Calculated properties

| Formula | Symmetry | Case | Theory | Remark | Result |
|---|---|---|---|---|---|
| single Ru adatom at a triangular-microfacet step edge (B step) on the (111) face of Au | - | - | transition-state theory on r2SCAN+rVV10 | this method missed its lab check on barriers; the adatom is metastable, as it's lower once it enters or rearranges the surface; a lower route may have been missed | hopping rate per path for step descent at 25 °C 930 s⁻¹; hopping rate per path for step descent at 100 °C 72000 s⁻¹; hopping rate per path for step descent at 250 °C 1e+07 s⁻¹; hopping rate per path for step descent at 400 °C 1.6e+08 s⁻¹ |
| aluminum nitride | - | complex formed by hafnium at the aluminum position and titanium at the aluminum position, charge +1, spin 1/2, about Cs symmetry, nucleus: Al with 4 N at 1.87 to 1.90 Å, 3.17 Å from the atom with the most spin, mean of 2 alike | hybrid DFT (HSE06) | the isotropic part lacks core polarization | principal ²⁷Al hyperfine coupling of smallest magnitude 8.12 MHz; intermediate-magnitude principal value of the ²⁷Al hyperfine tensor 8.53 MHz; ²⁷Al principal hyperfine constant Aii (largest in magnitude) 11.1 MHz |
| HfZrO4 | Pc | Si on Hf's site next to interstitial O, polar orthorhombic phase, Hf and Zr in alternate (001) planes, charge -1, spin 1/2, about C1 symmetry, nucleus: O with 1 Si at 1.76 Å, 1 Hf at 2.18 Å and 1 Zr at 2.37 Å, 2.49 Å from the atom with the most spin | hybrid DFT (HSE06) | this charge is never the stable one | ¹⁷O A_iso -11.2 MHz; electron–nuclear dipolar coupling constant T for ¹⁷O (A∥ = A_iso + 2T) -6.24 MHz; ¹⁷O quadrupolar coupling constant CQ -4.19 MHz; EFG asymmetry parameter η 0.71; Voronoi spin population of the atom 0.035 electrons; Ns↑ − Ns↓ in the atom's PAW sphere 0.002 electrons |
| gallium(III) nitride | - | complex formed by sulfur at the nitrogen position and the gallium vacancy, charge -2, Cs symmetry, local vibrational mode: the highest of 4, mainly a stretch of Ga-S, in a phonon gap | DFT (r2SCAN) | - | tilt of the defect S atom's oscillation direction away from the c-axis 58 deg |
| silicon carbide | P63mc, hexagonal | phosphorus on the carbon sublattice at the C core of a basal 30° Shockley partial, 4H polytype, Burgers vector 1/3⟨1-100⟩, line along ⟨11-20⟩, glide plane (0001), core structure: glide set, with its core atoms paired along the line, one defect per 12.3 Å of line | HSE06 on r2SCAN geometries | the same calculation in r2SCAN missed its lab check in Si | defect–dislocation binding energy at EF = EV + 0.46 eV, positive for attraction 1.29 eV; defect–dislocation binding energy at EF = EV + 2.39 eV, positive for attraction 1.77 eV |
| normal spinel magnesium aluminum oxide | - | calcium at the magnesium position | DFT (r2SCAN) | - | Bader charge of the Ca atom in charge state 0 1.55 e |
| silicon (001)-2x1 passivated with chlorine except at the sites involved | - | reaction C2H2(g) → C2H2* (addition to dangling bonds; one C atom bonds to each site) at the two atoms of one dimer (bare Si and bare Si), slab area 2.36 nm² per cell | r2SCAN+rVV10 | - | μz(TS) − μz(initial surface) per cell with z pointing out of the surface 0.33 e Å; Δμ⊥ of the cell (outward), products adsorbed relative to the surface before the step 0.20 e Å |
| MgZnO2 (Pmc2₁) with 1.56% F on the O site, 6.6×10²⁰ F atoms/cm³ | - | ordered alloy, periodic array of neutral dopants, site beside 2 Mg and 2 Zn, at the undoped r2SCAN lattice, site symmetry m, no spin-orbit coupling | LAK on r2SCAN geometries | not checked against measurements; another form is close in energy, and other methods may prefer it | free-electron-to-donor ratio n/ND 1 |
| the aqueous cleavage of the Si-O bond of Si(OH)3-OB(OH)3⁻ (a cluster model of borosilicate glass) by H3PO4 with H3O⁺ | - | 3 further explicit waters, etchant at 1 mol/L, its parts already together, associative path | ωB97M-V/C-PCM//B3LYP-D4 | this method missed its lab check | relative free energy of the product complex (PC) at 25 °C, with the sum of the isolated reactants set to zero -46.6 kJ/mol |
| BAs | F-43m | in compression along [100], other stresses relaxed | DFT (r2SCAN) | - | σ_true (compression positive) at compressive strain ε = 0.8% 2.10 GPa; σ_true (compression positive) at compressive strain ε = 2% 5.24 GPa; σ_true (compression positive) at compressive strain ε = 4% 10.4 GPa; σ_true (compression positive) at compressive strain ε = 6% 15.3 GPa; σ_true (compression positive) at compressive strain ε = 8% 19.9 GPa; σ_true (compression positive) at compressive strain ε = 10% 23.8 GPa |
| bare Ru(0001) | - | band of the rock of CH2 bonded to three Ru (mixed with the wag of CH2 bonded to three Ru; one mode per cell) at the reacting site after the step Me* → CH2* + H* (earlier: Me is adsorbed alone), 1.0 nm² cell | r2SCAN+rVV10 | such values missed their lab check in r2SCAN+rVV10; the product may have lower forms | harmonic normal-mode frequency 687 cm⁻¹ |
| Bi diffusion along the Rh(111)/Ti-terminated TiN(111) coincidence interface | - | periodic interface cell with 16:13 surface cells, 13.9° between the lattices, TiN strain -0.4% × -0.4% | RPBE | the same calculation in r2SCAN missed its lab check; an idealized interface | vacancy-mediated migration barrier of substitutional Bi on Rh sites along [-101], as an Bi–vacancy pair 1.81 eV; vacancy-mediated migration barrier of substitutional Bi on Rh sites along [1-21], as an Bi–vacancy pair 1.81 eV |
| hafnium orthosilicate | I41/amd, tetragonal | manganese at the hafnium position, charge state +1, S = 2, approximately Cs symmetry | DD-PBE0 on HSE06 geometries | the ground state is unsure | summed spin population Σρ(Hf) -0.01 electrons; summed spin population Σρ(Mn) 3.13 electrons; summed spin population Σρ(O) 0.88 electrons; summed spin population Σρ(Si) 0.00 electrons |
| amorphous indium-zinc oxide (1:2 In:Zn) | - | O atom (of a hydroxyl; neighbours In at 2.10 Å (which has 6 O), Zn at 2.11 Å (4 O), Zn at 2.43 Å (5 O); H at 0.968 Å; 0.97 Å from the defect) at interstitial H (charge +1; as a hydroxyl; nearest metals Zn at 2.5 Å, In at 2.6 Å, Zn at 2.6 Å, Zn at 2.6 Å and In at 3.0 Å) | r2SCAN with a full core hole | such values missed their lab check; a learned potential made the glass; includes a lasting rearrangement of the glass | shift in the O K-edge absorption threshold with respect to the same atom without the defect 1.79 eV; O K-edge NEXAFS centroid shift referenced to the same atom without the defect 0.61 eV |
| gaseous Si(OH)3(OEt) | - | name: ethoxytrihydroxysilane | binary-encounter-Bethe (BEB) theory on G0W0 levels//ωB97X-D3(BJ) | not checked against measurements | total cross section for ionization by electron impact at 100 eV 15.8 Å²; total cross section for ionization by electron impact at 200 eV 13.1 Å²; total cross section for ionization by electron impact at 500 eV 8.01 Å²; total cross section for ionization by electron impact at 1000 eV 4.93 Å² |
| ScAl | Pm-3m, cubic | gallium at the aluminum position, Δμi ≤ 0 and vacancy E_f ≥ 0 as the only bounds on the rich limits, no limits from other compounds | optB86b-vdW on r2SCAN geometries | not checked against measurements | dissolution energy of Ga from bulk Ga (Sc-rich) -1.21 eV; dissolution energy of Ga from bulk Ga (Al-rich) -0.26 eV |